Calculated properties

Calculations on the carbon-containing [1-10] symmetric tilt boundary Σ11(113) in bcc molybdenum (interstitial occupancy, solute areal density of 1.01×10¹⁴ cm⁻²) with r2SCAN yield a shortest C-Mo distance of 2.12 Å, a Bader charge of the C solute of -1.55 e and an expansion normal to the boundary, relative to the clean one of 0.02 Å.